Calculated properties

low-density amorphous structure of InGaZnO₄ at 5.53 grams per cubic centimetre, O atom (bonded to 1 In and 2 Zn at 1.82 to 2.14 Å), pristine, quenched model 2 by LAK on r²SCAN geometries (remark: such values missed their lab check; a learned potential made the glass) -> electric quadrupole coupling constant C_Q of the O-17 nucleus 4.25 MHz